DFT results

rev-vdW-DF2//r²SCAN+rVV10 gives the reaction [C8H17S]* + MoCl5 → Cl* + [C8H17S]MoCl4 at a full inhibitor layer of 1-octanethiol (bound by OctSH → C8H17S* + ½ H2; 6.1 per nm²) on bare W(110) slab (slab cell with a surface area of 1.48 nm²) (remark: not checked against measurements; a higher saddle may lie on the way; the top may be a constrained point on the way into the layer) a transition-state energy relative to the separated reactants of 2.45 eV.
transition-state theory on rev-vdW-DF2//r²SCAN+rVV10 predicts that the reaction Ru(tmm)(CO)3 → Ru(tmm)(CO)2* + CO* (Ru(tmm)(CO)3 = tricarbonyl(trimethylenemethane)ruthenium) at a full inhibitor layer of iodoethane (bound by EtI → C2H5* + I*; 1.7 per nm²) on clean TiN(100) surface (1.78 nm² supercell, gas pressure 10 Pa) (remark: not checked against measurements; an unconfirmed saddle; its electronic state is in doubt; the product can fall back, so it assumes a further step that takes 1 s; with estimated vibrations) has a log10 of the net rate per site in s⁻¹ at 150 °C, ignoring competing reactions of -2.8, a log10 of the net rate per site in s⁻¹ at 250 °C, ignoring competing reactions of -3.0 and a log10 of the net rate per site in s⁻¹ at 350 °C, ignoring competing reactions of -4.5.
r²SCAN+rVV10 gives the reaction O-H* + Ru(acac)3 → O-Ru(acac)2* + Hacac (Ru(acac)3 = tris(acetylacetonato)ruthenium) on amorphous HfO2 with 6.7 OH/nm² (slab cell with a surface area of 2.39 nm²) (remark: not checked against measurements; one patch of a glass that a learned potential made) a ΔE_rxn (separated reactants → adsorbed products) of -0.94 eV, a ΔE, separated reactants → separated products of -0.49 eV and a reaction energy for desorption of the gaseous product of 0.45 eV.
transition-state theory on rev-vdW-DF2//r²SCAN+rVV10 gives HfCl4 adsorbed on a full inhibitor layer of butylphosphonic acid (bound by BuPO3H2 → PC4H10O3* + ½ H2; 4.8 per nm²), less one molecule per cell, on bare Pt(111) slab (slab cell with a surface area of 1.67 nm²) (remark: not checked against measurements; the reference layer relaxed to a lower form; with estimated vibrations) an Arrhenius desorption activation energy of the intact molecule at 250 °C of 1.98 eV, a lg(k_des/s⁻¹), molecular desorption, T = 150 °C of -6.4, a lg(k_des/s⁻¹), molecular desorption, T = 250 °C of -1.9 and a lg(k_des/s⁻¹), molecular desorption, T = 350 °C of 1.1.
transition-state theory on r²SCAN+rVV10 gives the reaction Ru(acac)3 → Ru(acac)2* + acac* (Ru(acac)3 = tris(acetylacetonato)ruthenium) at a full inhibitor layer of aniline (bound by aniline → C6H6N* + ½ H2; 1.9 per nm²), less one molecule per cell, on bare Ru(0001) slab (1.57 nm² supercell, gas pressure 10 Pa) (remark: not checked against measurements; with estimated vibrations) an Arrhenius activation energy at 250 °C, relative to the adsorbed state of 1.02 eV, a log10 of the prefactor of the reaction from the adsorbed state in s⁻¹ at 250 °C of 13.1, a log10 of the rate constant from the adsorbed state in s⁻¹ at 250 °C of 3.3, a log10 kr (reverse reaction, kr in s⁻¹) at 250 °C of 9.3 and a log10(r_fwd / s⁻¹) per site at 250 °C, reverse reaction neglected of 3.2.
rev-vdW-DF2//r²SCAN+rVV10 gives the reaction O-H* + Ir(MeCp)(chd) → O-Ir(MeCp)(chd·H)* (Ir(MeCp)(chd) = (1,3-cyclohexadiene)(methylcyclopentadienyl)iridium) on SiOCH model surface of methylated a-SiO2 (2.8 Si-CH3/nm², 1.4 OH/nm²) (slab cell with a surface area of 1.45 nm²) (remark: r2SCAN+rVV10 missed its lab check on barriers; one patch of a glass that a learned potential made; the slab may have a lower form) an activation energy from the adsorbed state of 1.32 eV and a transition-state energy relative to the separated reactants of 0.63 eV.
transition-state theory on rev-vdW-DF2//r²SCAN+rVV10 predicts that tetrakis(dimethylamido)hafnium adsorbed on a full inhibitor layer of isopropanol (bound by iPrOH → C3H7O* + ½ H2; 3.4 per nm²), less one molecule per cell, on bare Cu(111) slab (1.48 nm² supercell, gas pressure 10 Pa) (remark: not checked against measurements; with estimated vibrations) has a log₁₀ of the equilibrium fractional surface coverage of the undissociated molecule at 250 °C, reactions excluded of -8.7.
ωB97M-V//r²SCAN+rVV10 predicts that the reaction N-H* + Ru(EtCp)2 → N-Ru(EtCp)* + EtCpH (Ru(EtCp)2 = bis(ethylcyclopentadienyl)ruthenium) at a full inhibitor layer of 1,2-ethanedithiol (bound by ethanedithiol + NH2* → C2H5S2* + NH3; 3.4 per nm²) on non-crystalline Si3N4 with 4.3 surface NH2 and 4.3 surface NH per square nanometer (slab cell with a surface area of 1.16 nm²) (remark: not checked against measurements; an unconfirmed saddle; its edge-sharing tetrahedra may be unusually reactive; one patch of a glass that a learned potential made; the reference layer relaxed to a lower form; the slab has a lower form) has a transition-state energy relative to the separated reactants of 3.10 eV and a ΔE‡ shift of the TS level by the inhibitor (inhibited − uninhibited, best site on each) of 1.12 eV.
rev-vdW-DF2//r²SCAN+rVV10 predicts that the reaction HfCl4 → HfCl3* + Cl* at a full inhibitor layer of (dimethylamino)trimethylsilane (bound by SiMe3(NMe2) → SiMe3(NMe2)*; 0.9 per nm²) on amorphous Al2O3 with 7.2 F per nm² (1.11 nm² cell) (remark: not checked against measurements; one patch of a glass that a learned potential made; the slab has a lower form) has a ΔE_rxn (separated reactants → adsorbed products) of -1.11 eV.
HSE06-D3(BJ)//r²SCAN+rVV10 predicts that the reaction Mo(PhEt)* + H2 → Mo(H2)* + PhEt on amorphous WO3 with 4.1 OH per nm² (a model of tungsten's native oxide), carrying the product of Mo(PhEt)2 → Mo(PhEt)* + PhEt (slab cell with a surface area of 1.46 nm²) (remark: not checked against measurements; a lower path may exist; from a constrained structure, not a true saddle; one patch of a glass that a learned potential made; the precursor's own reaction is doubtful) has an activation energy from the adsorbed state of 1.39 eV and a transition-state energy relative to the separated reactants of 1.26 eV.
rev-vdW-DF2//r²SCAN+rVV10 gives the reaction [C6H6N]* + MoO2Cl2 → Cl* + [C6H6N]MoO2Cl at a full inhibitor layer of aniline (bound by aniline + OH* → C6H6N* + H2O; 3.3 per nm²), less one molecule per cell, on hydroxylated (0001) face of hexagonal La2O3 at an areal OH density of 10.0 nm⁻² (slab cell with a surface area of 1.20 nm²) (remark: not checked against measurements; the slab has a lower form; the surface has many forms, and lower ones may exist) a ΔE, separated reactants → separated products of -0.89 eV.
transition-state theory on HSE06-D3(BJ)//r²SCAN+rVV10 predicts that the reaction C4H9O3P* + H* + H2O → BuPO3H2 + OH* at a full inhibitor layer of butylphosphonic acid (bound by BuPO3H2 → PC4H10O3* + H*; 2.8 per nm²) on wurtzite CoO(0001) with 5.7 bridging OH per nm² (a model of native cobalt oxide) (1.40 nm² supercell, gas pressure 10 Pa) (remark: r2SCAN+rVV10 missed its lab check on layers' densities and losses; a higher saddle may lie on the way; an unconfirmed saddle; includes a rearrangement of the surface; with estimated vibrations) has an Arrhenius activation energy at 250 °C, relative to the adsorbed state of 1.27 eV and a log10 of the rate constant from the adsorbed state in s⁻¹ at 250 °C of 3.1.
transition-state theory on HSE06-D3(BJ)//r²SCAN+rVV10 predicts that H2 adsorbed on AlN(0001), with NH2 on three in four of the top Al atoms and NH3 on the rest, carrying the product of N-H* + RuCp2 → N-Ru(C5H5)* + CpH (1.00 nm² supercell, gas pressure 10 Pa) (remark: not checked against measurements; the polar slab has an unscreened field; the reference surface relaxed to a lower form) has a log₁₀ of the equilibrium fractional surface coverage of the undissociated molecule at 250 °C, reactions excluded of -7.4.
transition-state theory on r²SCAN+rVV10 gives tetrakis(dimethylamido)hafnium adsorbed on bare tetragonal W2N(001), of the β-Mo2N type (1.46 nm² cell, gas at 10 Pa) (remark: not checked against measurements; the slab has a lower form) a log₁₀ of the equilibrium fractional surface coverage of the undissociated molecule at 250 °C, reactions excluded of 0.0.
transition-state theory on rev-vdW-DF2//r²SCAN+rVV10 predicts that H2 adsorbed on amorphous MoO3 with 4.1 OH per nm² (a model of molybdenum's native oxide), carrying the product of O-H* + Ru(acac)2(CO)2 → O-Ru(acac)(CO)2* + Hacac (1.46 nm² supercell, gas pressure 10 Pa) (remark: not checked against measurements; one patch of a glass that a learned potential made; the precursor's own reaction is doubtful) has a log₁₀ of the equilibrium fractional surface coverage of the undissociated molecule at 250 °C, reactions excluded of -7.8.
transition-state theory on optB88-vdW//r²SCAN+rVV10 predicts that the reaction [C4H9S]* + Hf(NMe2)4 → NMe2* + [C4H9S]Hf(NMe2)3 (Hf(NMe2)4 = tetrakis(dimethylamido)hafnium) at a full inhibitor layer of butanethiol (bound by BuSH + NH2* → C4H9S* + NH3; 3.4 per nm²) on Si(100)-(2×1), with one NH2 and one H on each dimer, and every NH2 on the same side of the row (1.18 nm² cell, gas at 10 Pa) (remark: not checked against measurements; with estimated vibrations) has a log10 of the net rate per site in s⁻¹ at 150 °C, ignoring competing reactions of -21.6, a log10 of the net rate per site in s⁻¹ at 250 °C, ignoring competing reactions of -18.5 and a log10 of the net rate per site in s⁻¹ at 350 °C, ignoring competing reactions of -16.4.
HSE06-D3(BJ)//r²SCAN+rVV10 gives the reaction O-[C3H9Si]* + MoO2Cl2 → O-MoOCl2(O[C3H9Si])* at a full inhibitor layer of (dimethylamino)trimethylsilane (bound by SiMe3(NMe2) + H* → SiC3H9* + C2H7N; 2.8 per nm²) on (0001) facet of wurtzite-type ZnO bearing 5.6 bridging hydroxyl (OH) groups per square nanometer (slab cell with a surface area of 1.44 nm²) (remark: not checked against measurements; other bonds change too; the polar slab has an unscreened field; the top may be a constrained point on the way into the layer) a transition-state energy relative to the separated reactants of 0.65 eV.